1. rutile TiO2 with 1 Sc for Ti and 1 F for O in 8 formula units, lowest arrangement found, stress-free, space group Imm2, the ideal rutile cell's axes a ≤ b: r2SCAN+rVV10 (remark: not checked against measurements; undoped rutile TiO2 comes out much too soft; includes local shifts around the defects) mean Ti polar displacement ⟨u<sub>a</sub>⟩ 0.031 Å, average polar displacement of Ti along b 0.031 Å, mean polar off-centring of titanium along the c axis 0.000 Å, ionic polarization calculated from formal charges 6.5 μC/cm2